Relaxed structures from a DFT study of these cases:
- an As vacancy with added F near the interface of Al2O3 on Ga-terminated GaAs(001)
- an As vacancy near the interface of Al2O3 on Ga-terminated GaAs(001)

They can include metastable forms and reference structures, such as a clean host or a free molecule. Learned potentials proposed many of the starting structures, and made any amorphous part.

A periodic cell (Al56As48FGa56H2O95, charge +1), relaxed in r2SCAN:
258
Lattice="11.3358 0 0 0 11.3358 0 -0.0466 0.1965 31.2178" pbc="T T T"
Ga 8.641 8.686 0.149
Ga 2.555 8.802 0.224
Ga 8.143 2.729 0.25
O 1.7 4.066 0.263
Ga 5.77 5.488 0.311
Ga 0.116 11.24 0.303
Ga 5.246 0.442 0.48
Ga 2.841 2.884 0.979
As 9.799 4.275 1.37
As 1.234 7.133 1.459
As 7.042 7.25 1.474
As 4.076 10.034 1.701
As 9.874 10.044 1.725
As 1.316 1.314 1.913
As 6.95 1.422 1.851
As 4.349 4.424 1.944
Ga 8.44 5.723 2.888
Ga 11.2 2.951 2.975
Ga 2.66 5.817 3.008
Ga 11.261 8.51 3.025
Ga 5.582 8.579 2.981
Ga 8.438 0.03 3.182
Ga 5.677 2.915 3.285
Ga 2.76 11.323 3.288
As 1.304 4.33 4.441
As 9.819 7.108 4.434
As 4.128 7.198 4.436
As 9.83 1.547 4.503
As 7.121 4.369 4.508
As 6.977 9.939 4.505
As 4.184 1.482 4.604
As 1.277 9.904 4.559
Ga 5.543 5.697 5.785
Ga 11.228 0.076 5.902
Ga 2.709 2.916 5.918
Ga 11.243 5.737 5.884
Ga 8.399 8.519 5.883
Ga 2.731 8.553 5.93
Ga 5.632 0.06 5.954
Ga 8.465 2.947 5.96
As 6.968 7.038 7.231
As 1.314 1.478 7.346
As 4.158 4.335 7.301
As 1.319 7.143 7.345
As 4.131 10.02 7.328
As 9.817 9.972 7.318
As 7.027 1.522 7.356
As 9.863 4.355 7.38
Ga 5.272 8.239 8.452
Ga 8.562 0.201 8.711
Ga 5.582 2.94 8.748
Ga 2.72 5.707 8.739
Ga 2.731 0.077 8.793
Ga 11.278 2.931 8.767
Ga 8.395 5.743 8.778
Ga 11.261 8.597 8.763
F 6.713 8.961 9.551
As 4.173 1.513 10.162
As 9.906 1.539 10.238
As 1.343 4.329 10.161
As 7.003 4.325 10.207
As 4.082 7.116 10.207
As 9.808 7.212 10.174
As 1.334 10.001 10.225
As 7.42 10.391 10.542
Ga 11.284 5.79 11.539
Ga 2.757 2.938 11.573
Ga 8.417 2.9 11.641
Ga 5.624 5.803 11.598
Ga -0.012 0.123 11.677
Ga 5.559 0.18 11.674
Ga 2.749 8.6 11.672
Ga 8.615 8.627 11.797
As 9.907 4.338 12.93
As 4.172 4.36 12.943
As 6.993 7.288 13.034
As 4.251 10.021 13.046
As 7.028 1.487 13.134
As 1.406 1.561 13.067
As 1.335 7.125 13.054
As 10.002 10.025 13.181
Ga 8.496 5.786 14.243
Ga 2.906 0.178 14.447
Ga 5.498 2.981 14.425
Ga 2.798 5.703 14.445
Ga 11.292 3.007 14.452
Ga 0.053 8.58 14.58
Ga 5.558 8.615 14.619
Ga 8.457 11.331 14.554
As 7.008 4.472 15.578
As 9.892 1.523 15.822
As 9.847 7.052 15.832
As 1.636 9.989 15.819
As 4.002 7.201 15.896
As 4.138 1.662 15.991
As 1.377 4.33 15.962
As 7.092 9.962 16.105
Ga 8.232 2.923 16.898
Ga 0.24 0.205 16.985
Ga 5.621 5.833 17.045
Ga 5.823 0.414 17.238
Ga 0.175 5.987 17.334
Ga 8.216 8.02 17.36
Ga 2.387 2.729 17.618
Ga 2.647 8.603 17.724
O 7.007 1.798 17.876
O 0.905 7.695 17.904
H 5.038 4.753 18.018
O 6.668 7.166 17.951
O 1.303 1.245 18.197
O 11.175 10.415 18.426
O 8.704 3.727 18.458
O 4.32 8.406 18.64
O 4.786 11.254 18.693
Al 11.104 8.71 18.821
O 11.261 5.093 18.926
O 9.43 8.007 18.867
O 2.839 3.895 18.999
O 2.327 9.986 19.233
Al 7.543 2.44 19.503
Al 5.819 7.623 19.546
Al 1.123 11.295 19.572
Al 10.033 3.884 19.68
Al 4.041 9.76 19.799
Al 5.206 0.805 20.121
O 6.386 3.784 20.078
Al 4.387 4.055 20.095
Al 1.388 4.761 20.135
O 4.913 6.059 20.212
O 6.92 0.769 20.311
O 9.14 2.309 20.295
O 0.347 3.175 20.345
O 1.881 6.612 20.282
O 7.34 6.912 20.402
O 6.075 9.319 20.416
Al 8.88 7.689 20.591
O -0.018 8.607 20.594
O 4.349 2.245 20.708
Al 7.237 5.2 20.809
O 10.898 11.285 20.772
O 9.049 4.916 20.863
O 1.858 0.888 21.007
Al 3.465 6.702 21.043
O 8.735 9.37 21.113
O 3.847 8.45 21.162
Al 7.33 10.507 21.197
O 4.284 11.026 21.191
O 3.072 4.661 21.274
Al 9.739 1.132 21.351
Al 0.575 7.081 21.415
Al 10.4 9.809 21.598
Al 0.898 2.215 21.67
O 0.314 5.296 21.657
Al 3.384 1.195 21.839
O 9.89 7.137 22.053
O 8.566 0.248 22.222
Al 5.017 9.28 22.264
Al 9.995 5.261 22.399
O 6.755 5.207 22.523
O 10.768 1.852 22.618
O 2.17 2.738 22.818
O 6.468 10.331 22.835
O 3.542 6.557 22.914
Al 2.972 4.486 23.034
O 1.051 7.685 23.024
O 6.037 7.872 23.031
O 6.671 2.108 23.257
O 9.021 3.853 23.314
Al 5.387 6.185 23.326
O 10.748 9.691 23.329
O 3.984 0.847 23.471
Al 7.229 3.793 23.505
O 4.623 4.371 23.615
O 3.721 9.404 23.613
Al 7.656 0.343 23.753
Al 10.648 7.619 23.832
Al 2.645 7.917 23.805
Al 9.839 2.454 24.005
O 10.635 5.823 24.031
Al 7.142 8.849 24.089
O 1.486 0.688 24.283
Al 5.336 1.62 24.277
Al 0.374 10.669 24.479
Al 3.073 10.893 24.47
Al 1.537 2.569 24.617
O 2.02 4.44 24.56
O 8.243 10.186 24.564
O 8.766 7.803 24.681
O 8.756 1.391 24.839
O 11.156 3.079 24.964
O 1.755 9.687 25.026
O 5.289 6.281 25.08
O 6.417 0.492 25.209
O 6.809 4.208 25.151
Al 4.997 4.452 25.406
Al 10.866 4.798 25.402
O 4.678 2.645 25.521
O 2.319 7.179 25.477
Al 9.473 9.381 25.507
O 11.01 8.167 25.577
O 6.109 8.949 25.619
O 10.599 10.777 25.829
Al 2.237 5.457 26.019
O 3.98 11.389 25.951
Al 1.325 8.457 26.238
O 9.384 5.121 26.332
Al 5.845 7.329 26.344
Al 7.783 1.148 26.417
O 2.026 2.303 26.379
Al 5.641 10.515 26.369
Al 8.955 7.09 26.499
Al 3.702 1.729 26.608
Al 7.595 4.564 26.705
O 3.745 4.857 26.652
O 0.62 5.227 26.744
O 7.332 6.497 26.817
O 7.918 2.778 27.04
O 8.862 8.903 27.097
O 4.601 7.22 27.586
Al 10.531 11.085 27.556
O 6.666 11.489 27.613
O 9.063 0.676 27.805
Al 0.858 2.293 27.773
O 6.047 4.518 27.797
O 2.08 9.005 27.762
O 4.826 9.822 27.848
O 0.695 0.548 28.022
O 10.67 3.153 27.99
O 9.941 6.908 27.994
Al 10.399 5.166 28.094
O 4.346 1.676 28.225
Al 4.505 5.524 28.262
Al 9.009 2.648 28.429
Al 3.74 8.526 28.394
O 10.998 9.693 28.511
O 8.631 4.506 28.76
Al 9.647 8.539 28.757
Al 4.829 11.306 28.76
Al 1.417 10.346 28.911
O 1.85 2.823 29.13
O 3.054 5.346 29.155
Al 7.683 11.446 29.211
Al 6.952 4.856 29.285
O 3.019 11.277 29.289
Al 3.129 1.705 29.534
O 0.101 5.339 29.578
O 5.694 6.041 29.725
O 8.412 9.831 29.708
Al 1.708 4.559 29.803
O 8.276 1.837 29.876
O 3.511 8.455 30.075
O 5.999 11.432 30.083
H 10.758 0.951 30.396
O 9.766 7.712 30.467
O 1.163 10.131 30.7
O 6.882 4.208 30.919
O 3.923 1.949 31.065
Ga 10.839 6.247 31.123

A periodic cell (Al56As48FGa56H2O95, charge +1), relaxed in HSE06:
258
Lattice="11.3358 0 0 0 11.3358 0 -0.0466 0.1965 31.2178" pbc="T T T"
Ga 8.683 8.691 0.135
Ga 8.174 2.731 0.232
O 1.742 4.071 0.243
Ga 2.605 8.821 0.196
Ga 5.811 5.488 0.302
Ga 0.154 11.247 0.296
Ga 5.273 0.455 0.464
Ga 2.876 2.89 0.965
As 9.838 4.269 1.351
As 1.306 7.132 1.414
As 7.082 7.255 1.467
As 4.115 10.045 1.7
As 9.914 10.043 1.723
As 1.355 1.317 1.913
As 6.981 1.433 1.85
As 4.392 4.428 1.945
Ga 8.488 5.721 2.857
Ga 11.231 2.95 2.966
Ga 2.7 5.826 3.001
Ga 0.039 8.531 2.971
Ga 5.63 8.59 2.975
Ga 8.457 11.354 3.178
Ga 5.715 2.925 3.299
Ga 2.804 11.336 3.295
As 9.967 7.075 4.328
As 1.355 4.322 4.426
As 4.154 7.232 4.439
As 9.857 1.537 4.486
As 7.177 4.394 4.524
As 7.009 9.925 4.531
As 4.23 1.484 4.617
As 1.334 9.909 4.574
Ga 8.614 8.518 5.729
Ga 5.51 5.694 5.777
Ga 11.252 0.075 5.904
Ga 2.744 2.923 5.927
Ga 11.31 5.722 5.878
Ga 5.649 0.059 6.003
Ga 8.49 2.91 5.961
Ga 2.77 8.556 5.986
As 7.359 6.79 6.975
As 1.314 1.505 7.343
As 9.937 4.293 7.349
As 4.174 4.354 7.332
As 9.832 9.973 7.314
As 7.037 1.528 7.373
As 1.33 7.152 7.359
As 4.104 10.072 7.387
F 6.59 8.144 7.991
Ga 2.699 0.138 8.812
Ga 8.435 0.08 8.754
Ga 5.582 2.935 8.775
Ga 11.279 2.888 8.811
Ga 8.529 5.624 8.82
Ga 2.755 5.766 8.763
Ga 11.266 8.607 8.774
Ga 5.259 8.954 9.175
As 4.162 1.533 10.204
As 9.833 1.477 10.216
As 6.989 4.337 10.224
As 1.345 4.353 10.169
As 9.805 7.213 10.174
As 1.327 10.013 10.244
As 4.092 7.175 10.289
As 7.026 10.145 10.302
Ga 2.726 2.942 11.6
Ga 8.386 2.871 11.649
Ga 11.263 5.792 11.559
Ga 8.395 8.616 11.648
Ga 11.259 0.106 11.679
Ga 5.597 0.192 11.697
Ga 5.606 5.807 11.66
Ga 2.702 8.609 11.753
As 9.876 4.327 12.928
As 4.129 4.367 12.975
As 1.356 1.549 13.068
As 1.271 7.136 13.093
As 6.962 7.271 13.082
As 9.85 9.987 13.07
As 4.223 10.059 13.068
As 6.978 1.522 13.174
Ga 8.474 5.77 14.264
Ga 2.854 0.181 14.469
Ga 5.459 2.994 14.462
Ga 11.259 3.003 14.457
Ga 2.754 5.72 14.474
Ga 11.267 8.608 14.543
Ga 8.412 11.328 14.524
Ga 5.514 8.636 14.631
As 6.977 4.477 15.614
As 9.855 1.507 15.81
As 9.81 7.054 15.847
As 1.557 9.979 15.802
As 3.971 7.218 15.918
As 4.097 1.66 16.016
As 1.342 4.326 15.973
As 7.067 9.968 16.103
Ga 8.206 2.906 16.91
Ga 0.203 0.209 16.995
Ga 5.594 5.852 17.071
Ga 5.803 0.414 17.249
Ga 0.148 5.992 17.345
Ga 8.184 8.032 17.369
Ga 2.363 2.728 17.63
Ga 2.62 8.604 17.727
O 6.986 1.789 17.897
O 0.88 7.698 17.915
H 5 4.767 18.044
O 6.639 7.186 17.97
O 1.276 1.244 18.199
O 11.154 10.421 18.442
O 8.699 3.698 18.47
O 4.296 8.405 18.656
O 4.783 11.241 18.707
Al 11.082 8.717 18.826
O 11.244 5.086 18.932
O 9.407 8.023 18.869
O 2.819 3.892 19.012
O 2.311 9.989 19.226
Al 7.536 2.441 19.514
Al 5.798 7.629 19.567
Al 1.108 11.296 19.57
Al 10.019 3.881 19.694
Al 4.017 9.759 19.806
Al 5.203 0.793 20.129
O 6.375 3.785 20.083
Al 4.375 4.05 20.096
Al 1.37 4.761 20.138
O 4.911 6.061 20.231
O 6.914 0.76 20.326
O 9.126 2.31 20.32
O 1.875 6.604 20.291
O 0.333 3.177 20.355
O 7.332 6.914 20.407
O 6.062 9.316 20.449
Al 8.87 7.693 20.594
O 11.302 8.601 20.596
O 4.345 2.237 20.704
Al 7.221 5.204 20.812
O 10.894 11.281 20.788
O 9.034 4.921 20.867
O 1.85 0.892 21.003
Al 3.458 6.695 21.052
O 8.727 9.371 21.119
O 3.836 8.444 21.169
Al 7.325 10.507 21.213
O 4.269 11.023 21.195
O 3.072 4.66 21.282
Al 9.735 1.128 21.36
Al 0.566 7.079 21.415
Al 10.391 9.803 21.603
Al 0.892 2.213 21.671
O 0.296 5.301 21.651
Al 3.376 1.195 21.834
O 9.883 7.142 22.055
O 8.566 0.241 22.23
Al 5.023 9.27 22.257
Al 9.984 5.269 22.396
O 6.753 5.205 22.528
O 10.765 1.849 22.622
O 2.167 2.735 22.817
O 6.471 10.328 22.849
O 3.546 6.555 22.92
Al 2.981 4.479 23.037
O 1.052 7.687 23.018
O 6.041 7.872 23.039
O 6.678 2.109 23.265
O 9.022 3.858 23.317
Al 5.39 6.186 23.328
O 10.746 9.683 23.334
O 3.986 0.854 23.464
Al 7.231 3.794 23.507
O 4.629 4.376 23.62
O 3.726 9.404 23.607
Al 7.663 0.346 23.759
Al 10.653 7.622 23.829
Al 2.648 7.921 23.794
Al 9.84 2.46 24.003
O 10.636 5.827 24.025
Al 7.142 8.86 24.088
O 1.492 0.679 24.274
Al 5.34 1.618 24.275
Al 0.383 10.66 24.475
Al 3.082 10.893 24.456
Al 1.539 2.561 24.609
O 2.025 4.433 24.556
O 8.246 10.189 24.573
O 8.781 7.811 24.682
O 8.764 1.393 24.839
O 11.162 3.08 24.956
O 1.766 9.684 25.015
O 5.309 6.279 25.081
O 6.426 0.498 25.211
O 6.819 4.206 25.154
Al 5.011 4.454 25.406
Al 10.882 4.8 25.389
O 4.683 2.647 25.514
O 2.325 7.179 25.468
Al 9.486 9.38 25.499
O 11.023 8.167 25.573
O 6.123 8.949 25.621
O 10.612 10.773 25.825
O 3.995 11.391 25.933
Al 2.25 5.457 26.006
Al 1.337 8.458 26.227
O 9.404 5.121 26.327
Al 5.869 7.327 26.339
Al 7.795 1.15 26.412
O 2.033 2.291 26.369
Al 5.656 10.519 26.357
Al 8.978 7.092 26.493
Al 3.71 1.724 26.593
O 3.757 4.866 26.643
Al 7.614 4.567 26.7
O 0.634 5.225 26.73
O 7.356 6.497 26.812
O 7.931 2.778 27.037
O 8.889 8.902 27.095
O 4.626 7.227 27.581
Al 10.542 11.077 27.551
O 6.682 11.491 27.607
O 2.097 9.007 27.749
O 9.076 0.673 27.797
Al 0.871 2.288 27.766
O 6.061 4.524 27.787
O 4.842 9.834 27.831
O 0.703 0.546 28.018
O 10.686 3.151 27.984
O 9.962 6.905 27.986
Al 10.421 5.163 28.075
O 4.362 1.676 28.207
Al 4.523 5.532 28.251
Al 9.026 2.652 28.417
Al 3.761 8.538 28.372
O 11.021 9.692 28.507
O 8.644 4.505 28.743
Al 9.675 8.535 28.745
Al 4.854 11.314 28.744
Al 1.437 10.35 28.897
O 1.87 2.821 29.115
O 3.075 5.345 29.141
Al 7.708 11.447 29.196
Al 6.969 4.856 29.27
O 3.04 11.282 29.271
Al 3.149 1.704 29.516
O 0.124 5.333 29.563
O 5.714 6.035 29.72
O 8.436 9.836 29.706
Al 1.734 4.556 29.784
O 8.307 1.839 29.868
O 3.556 8.476 30.051
O 6.022 11.443 30.069
H 10.791 0.971 30.397
O 9.799 7.714 30.456
O 1.199 10.141 30.688
O 6.92 4.217 30.907
O 3.942 1.95 31.048
Ga 10.876 6.25 31.101

A periodic cell (Al56As48FGa56H2O95, charge -1), relaxed in HSE06:
258
Lattice="11.3358 0 0 0 11.3358 0 -0.0466 0.1965 31.2178" pbc="T T T"
O 1.747 4.089 0.222
Ga 8.666 8.695 0.152
Ga 2.567 8.823 0.227
Ga 8.163 2.747 0.255
Ga 5.796 5.495 0.321
Ga 0.129 11.253 0.313
Ga 5.259 0.468 0.484
Ga 2.86 2.906 0.974
As 9.813 4.29 1.379
As 1.255 7.149 1.461
As 7.063 7.263 1.472
As 4.096 10.053 1.701
As 9.892 10.053 1.734
As 1.333 1.335 1.91
As 6.961 1.458 1.863
As 4.369 4.44 1.955
Ga 8.455 5.739 2.915
Ga 11.216 2.962 2.999
Ga 2.686 5.843 3.036
Ga 5.607 8.599 2.998
Ga 11.296 8.527 3.051
Ga 8.445 0.043 3.194
Ga 5.698 2.956 3.333
Ga 2.779 11.347 3.3
As 1.325 4.346 4.447
As 9.85 7.116 4.434
As 9.841 1.558 4.506
As 4.155 7.226 4.451
As 6.993 9.956 4.517
As 4.199 1.503 4.613
As 7.135 4.425 4.558
As 1.317 9.918 4.581
Ga 11.252 0.091 5.921
Ga 2.736 2.946 5.948
Ga 11.25 5.729 5.913
Ga 5.587 5.797 5.88
Ga 8.439 8.528 5.895
Ga 5.609 0.055 5.99
Ga 8.485 2.962 5.986
Ga 2.794 8.585 5.984
As 7.039 1.514 7.34
As 4.191 4.365 7.328
As 1.344 7.151 7.33
As 7.002 7.166 7.314
As 9.843 9.986 7.32
As 1.334 1.496 7.356
As 9.858 4.37 7.404
As 4.205 9.982 7.404
Ga 2.768 0.074 8.781
Ga 8.458 0.096 8.752
Ga 5.588 2.902 8.758
Ga 11.254 2.915 8.78
Ga 2.752 5.756 8.762
Ga 11.296 8.598 8.764
Ga 8.367 5.791 8.852
Ga 5.647 8.537 8.853
As 4.173 1.499 10.188
As 9.867 1.471 10.209
As 7.012 4.243 10.212
As 1.365 4.313 10.158
As 4.09 7.196 10.204
As 9.902 7.183 10.175
As 1.35 10.014 10.226
As 7.037 10.074 10.173
F 6.998 7.13 10.251
Ga 11.316 5.763 11.549
Ga 5.716 5.901 11.509
Ga 8.357 8.529 11.548
Ga 5.628 0.104 11.598
Ga 8.402 2.825 11.633
Ga 2.769 2.933 11.596
Ga 11.274 0.081 11.668
Ga 2.738 8.591 11.687
As 9.882 4.316 12.917
As 4.194 4.395 12.912
As 9.845 9.942 13.025
As 4.252 10.026 13.046
As 1.375 1.535 13.053
As 6.984 1.452 13.13
As 1.319 7.121 13.078
As 6.98 7.267 13.142
Ga 8.486 5.753 14.272
Ga 2.881 0.16 14.433
Ga 5.465 2.966 14.387
Ga 11.268 2.986 14.431
Ga 2.792 5.679 14.431
Ga 11.286 8.6 14.492
Ga 8.44 11.293 14.485
Ga 5.533 8.616 14.636
As 6.985 4.427 15.598
As 9.867 1.484 15.797
As 9.837 7.046 15.842
As 1.577 9.963 15.783
As 3.988 7.174 15.916
As 4.115 1.649 15.993
As 1.355 4.313 15.956
As 7.086 9.963 16.103
Ga 8.217 2.875 16.9
Ga 0.222 0.194 16.975
Ga 5.622 5.814 17.061
Ga 5.81 0.402 17.229
Ga 0.163 5.978 17.326
Ga 8.201 8.028 17.347
Ga 2.377 2.723 17.597
Ga 2.652 8.562 17.666
O 6.987 1.777 17.912
O 0.908 7.677 17.92
O 6.665 7.16 17.968
H 5.031 4.749 18.079
O 1.287 1.239 18.192
O 11.166 10.415 18.439
O 8.709 3.676 18.47
O 4.313 8.393 18.662
O 4.795 11.218 18.701
Al 11.11 8.708 18.81
O 11.254 5.078 18.93
O 9.43 8.02 18.867
O 2.817 3.88 19.011
O 2.313 9.985 19.227
Al 7.549 2.443 19.51
Al 5.819 7.625 19.548
Al 1.122 11.294 19.549
Al 10.027 3.878 19.689
Al 4.005 9.75 19.791
Al 5.221 0.777 20.11
O 6.389 3.782 20.095
Al 4.385 4.042 20.072
Al 1.381 4.748 20.12
O 4.937 6.068 20.239
O 6.928 0.748 20.335
O 9.129 2.314 20.338
O 1.891 6.589 20.291
O 0.336 3.171 20.361
O 7.35 6.918 20.41
O 6.076 9.302 20.467
Al 8.888 7.697 20.579
O -0.017 8.594 20.59
O 4.36 2.222 20.685
Al 7.225 5.209 20.812
O 10.904 11.284 20.787
O 9.042 4.921 20.866
O 1.86 0.887 21.005
Al 3.475 6.693 21.044
O 8.744 9.373 21.118
O 3.827 8.446 21.174
Al 7.337 10.501 21.215
O 4.285 11.013 21.19
O 3.1 4.653 21.279
Al 9.741 1.125 21.363
Al 0.583 7.073 21.407
Al 10.412 9.799 21.59
Al 0.901 2.206 21.671
O 0.307 5.298 21.651
Al 3.396 1.181 21.813
O 9.892 7.144 22.052
O 8.573 0.243 22.239
Al 5.03 9.274 22.239
Al 9.993 5.272 22.389
O 6.761 5.212 22.533
O 10.773 1.844 22.629
O 2.164 2.745 22.819
O 3.552 6.553 22.918
O 6.478 10.328 22.854
Al 2.99 4.481 23.032
O 1.059 7.687 23.014
O 6.04 7.876 23.044
O 6.679 2.116 23.271
O 9.026 3.86 23.318
Al 5.394 6.189 23.329
O 10.754 9.686 23.326
O 3.989 0.86 23.456
Al 7.235 3.801 23.512
O 4.635 4.377 23.628
O 3.731 9.409 23.603
Al 7.663 0.349 23.761
Al 10.658 7.626 23.818
Al 2.656 7.924 23.785
Al 9.842 2.461 24.001
O 10.637 5.832 24.022
Al 7.135 8.87 24.091
O 1.494 0.685 24.272
Al 5.339 1.624 24.277
Al 3.084 10.899 24.449
Al 0.384 10.666 24.47
Al 1.538 2.573 24.604
O 2.028 4.442 24.552
O 8.246 10.194 24.579
O 8.777 7.815 24.683
O 8.765 1.397 24.84
O 11.16 3.087 24.956
O 1.768 9.692 25.007
O 5.31 6.287 25.082
O 6.423 0.501 25.21
O 6.825 4.216 25.159
Al 5.018 4.459 25.413
Al 10.874 4.807 25.389
O 4.684 2.65 25.52
O 2.326 7.186 25.462
Al 9.487 9.382 25.499
O 11.025 8.175 25.562
O 6.117 8.96 25.628
O 10.614 10.776 25.821
O 3.991 11.398 25.929
Al 2.245 5.464 26.006
Al 1.337 8.467 26.219
O 9.397 5.133 26.322
Al 5.862 7.336 26.342
Al 7.795 1.148 26.415
O 2.027 2.298 26.365
Al 5.651 10.529 26.37
Al 8.966 7.101 26.494
Al 3.702 1.729 26.596
O 3.754 4.873 26.633
Al 7.613 4.572 26.716
O 0.627 5.233 26.725
O 7.347 6.509 26.819
O 7.918 2.778 27.033
O 8.884 8.91 27.093
O 4.616 7.243 27.58
Al 10.536 11.083 27.55
O 6.687 11.491 27.604
O 2.085 9.02 27.74
O 9.077 0.686 27.79
Al 0.858 2.297 27.762
O 6.04 4.533 27.776
O 4.825 9.845 27.84
O 0.694 0.555 28.013
O 10.67 3.161 27.98
O 9.952 6.916 27.982
Al 10.401 5.175 28.081
O 4.346 1.676 28.211
Al 4.498 5.547 28.249
Al 9.011 2.651 28.417
Al 3.74 8.544 28.38
O 11.011 9.697 28.503
O 8.609 4.516 28.713
Al 9.661 8.545 28.759
Al 4.822 11.316 28.769
Al 1.422 10.352 28.911
O 1.861 2.84 29.099
O 3.009 5.398 29.077
Al 7.69 11.455 29.211
Al 6.936 4.855 29.271
O 3.016 11.295 29.274
Al 3.129 1.718 29.524
O 0.089 5.338 29.568
O 5.664 6.015 29.721
O 8.423 9.844 29.703
Al 1.708 4.58 29.771
O 8.288 1.848 29.864
O 3.503 8.493 30.052
O 6.005 11.451 30.072
H 10.772 0.958 30.389
O 9.78 7.722 30.453
O 1.175 10.148 30.692
O 6.91 4.227 30.903
O 3.932 1.966 31.043
Ga 10.855 6.254 31.131
